{"compound": "cubic W4AlS8", "space_group": "F-43m", "method": "DFT-HSE06", "max abs(m) in W atomic spheres [Bohr magnetons]": 0.16}
{"compound": "tetragonal La5PTe4", "space_group": "I4/mmm", "method": "r2SCAN+rVV10", "Bader partial charge averaged over La sites [e]": 1.53, "Bader partial charge averaged over P sites [e]": -1.88, "Bader partial charge averaged over Te sites [e]": -1.44}
{"compound": "rhombohedral SnMn15O24", "space_group": "R-3", "method": "r2SCAN+U", "Mn 3d contribution to N(E_F) in states per eV per Mn atom": 0.14, "Sn 5s contribution to N(E_F) in states per eV per Sn atom": 0.013, "Sn 5p contribution to N(E_F) in states per eV per Sn atom": 0.004, "O 2p contribution to N(E_F) in states per eV per O atom": 0.062}
{"compound": "ScPS", "space_group": "Pnma", "method": "DFT-r2SCAN", "small-sphere absorption in water over the 400–700 nm range [μm²/μm³]": 5.9, "small-sphere absorption in water over the 700–1350 nm range [μm²/μm³]": 1.9}
{"compound": "cubic IrNiTiSc", "space_group": "F-43m", "method": "DFT-r2SCAN", "per-atom electron population of the occupied Sc(3d) states": 2.0, "occupied Sc 3d band center relative to the Fermi level [eV]": -2.98, "per-atom electron population of the occupied Ti(3d) states": 2.8, "occupied Ti 3d band center relative to the Fermi level [eV]": -2.56, "per-atom electron population of the occupied Ni(3d) states": 8.8, "occupied Ni 3d band center relative to the Fermi level [eV]": -2.37}
{"compound": "triclinic C17H15N3", "space_group": "P-1", "method": "DFT-HSE06", "calculated band gap [eV]": 2.88}
{"compound": "rhombohedral NiCo3Ti2", "space_group": "R-3m", "method": "DFT-r2SCAN", "reflectivity for light of wavelength 450 nm [%]": 56, "reflectivity for light of wavelength 550 nm [%]": 57, "reflectivity for light of wavelength 633 nm [%]": 62, "reflectivity for light of wavelength 650 nm [%]": 63}
{"compound": "Ag7S2F2", "space_group": "C2/m", "method": "DFT-r2SCAN", "per-atom electron population of the occupied Ag(4d) states": 9.8, "occupied Ag 4d band center relative to the Fermi level [eV]": -3.83, "per-atom electron population of the occupied S(3p) states": 4.9, "occupied S 3p band center relative to the Fermi level [eV]": -3.75, "per-atom electron population of the occupied F(2p) states": 5.7, "occupied F 2p band center relative to the Fermi level [eV]": -3.66}
{"compound": "Cs4AuIBr2", "space_group": "P2/m", "method": "DFT-HSE06", "calculated band gap [eV]": 3.91}
{"compound": "rhombohedral Ce3NaRb3Se8", "space_group": "R-3m", "method": "r2SCAN+rVV10", "V/N [Å^3/atom]": 32.8}
{"compound": "Ti5In2Si2", "space_group": "Cmce", "method": "DFT-r2SCAN", "Ti 3d contribution to N(E_F) in states per eV per Ti atom": 1.15, "In 5s contribution to N(E_F) in states per eV per In atom": 0.038, "In 5p contribution to N(E_F) in states per eV per In atom": 0.24, "Si 3p contribution to N(E_F) in states per eV per Si atom": 0.054}
{"compound": "ZrTaSb", "space_group": "I4/mmm", "method": "DFT-r2SCAN", "shear modulus G [GPa]": 47.5, "Young's modulus [GPa]": 128, "Poisson's ratio ν": 0.35, "crystallographic density D_x [g/cc]": 10.3, "bulk modulus [GPa]": 139, "A^U": 3.9}
{"compound": "rhombohedral RhLi8O6", "space_group": "R-3", "method": "DFT-r2SCAN", "magnetic moment [μB per atom]": 0.00}
{"compound": "tetragonal Pt4BaGe4", "space_group": "I4/m", "method": "DFT-r2SCAN", "per-atom electron population of the occupied Ge(4p) states": 2.8, "occupied Ge 4p band center relative to the Fermi level [eV]": -4.46}
{"compound": "orthorhombic FeVZr", "space_group": "Amm2", "method": "DFT-r2SCAN", "magnetisation μ_0M [T]": 0.18, "spin polarisation at the Fermi level [%]": 30}
{"compound": "PbAs2O4", "space_group": "P21/c", "method": "DFT-r2SCAN", "calculated lowest direct bandgap including spin-orbit interaction [eV]": 3.13}